{"compound": "silver sodium indium telluride (AgNaIn2Te4)", "space_group": "Pmm2", "method": "HSE06", "remark": "doubtful: it includes the strain energy of another functional's geometry", "energy relative to the I-42m order [meV/atom]": -1.159}
{"compound": "sodium copper indium selenide (NaCuIn2Se4)", "space_group": "Aem2", "method": "Hartree-Fock", "remark": "doubtful: it includes the strain energy of another functional's geometry", "energy relative to the I-42m order [meV/atom]": 40.91}
{"compound": "silver bismuth selenide (Ag3BiSe4)", "space_group": "Amm2", "method": "MACE-MPA-0 (machine-learned potential)", "energy relative to the I-42m order [meV/atom]": 10.23}
{"compound": "silver mercury indium selenide (AgHg2InSe4)", "space_group": "P1", "method": "HSE06", "remark": "doubtful: it includes the strain energy of another functional's geometry", "energy relative to the I-42m order [meV/atom]": 7.011}
{"compound": "Ni3GeS4", "space_group": "Amm2", "method": "HSE06", "remark": "doubtful: it includes the strain energy of another functional's geometry", "energy relative to the I-42m order [meV/atom]": 19.50}
{"compound": "Cu2HgSnTe4", "space_group": "C2", "method": "r²SCAN", "energy relative to the I-42m order [meV/atom]": 3.182}
{"compound": "silver copper manganese selenide (AgCu2MnSe4)", "space_group": "Ama2", "method": "OFR2", "remark": "doubtful: it includes the strain energy of another functional's geometry", "energy relative to the I-42m order [meV/atom]": 13.56}
{"compound": "copper indium aluminum selenide (Cu2InAlSe4)", "space_group": "Aem2", "method": "r²SCAN0", "remark": "doubtful: it includes the strain energy of another functional's geometry", "energy relative to the I-42m order [meV/atom]": 39.89}